DFT results

Calculations on RuPo$_2$ (Pnnm, No. 58) with DFT (r2SCAN) yield a magnetic moment per atom of 0.0 μB per atom. Experiment gives V3B4 (Immm) a density of 5.5 g/cm³ (specific gravity). Calculations on V$_3$B$_4$ (P-4m2, No. 115) with DFT (r2SCAN) yield a crystallographic density D$_x$ of 5.52 g/cm3, an energy relative to the most stable decomposition products of -12 meV/atom, a cohesive energy of 6.42 eV/atom and a DOS at the Fermi level of 0.30 per eV per atom. Calculations on the (40-1) surface of NaV2Te4 (C2/m) with DFT-PBEsol yield a workfunction of 3.9 eV. With DFT (r2SCAN), we obtain for Ag$_3$HgVO$_4$ (P1, No. 1) a compression modulus of 85 GPa.